Calculated properties

PbSeO4 (lead selenate) (space group I4_1/a), temperature: 300 by Boltzmann equation in PET-MAD, on a structure that the potential relaxed and DFT didn't → direction-averaged lattice thermal conductivity at room temperature from the phonon BTE with a machine-learning interatomic potential 1.40 W/(m K), MLIP-BTE lattice thermal conductivity κL in the best-conducting direction at room temperature 1.60 W/(m K), lowest directional lattice thermal conductivity at room temperature from the Boltzmann transport equation with a machine-learning interatomic potential 1.00 W/(m K), max-to-min anisotropy ratio of the phonon thermal conductivity at room temperature from BTE calculations with a machine-learned force field 1.60, Tr(κL)/3 of the isotope-pure crystal at room temperature from the phonon Boltzmann equation with an ML interatomic potential 1.41 W/(m K), mean ratio of phonon linewidth to phonon frequency at room temperature from the Boltzmann equation with MLIP force constants 3.5 %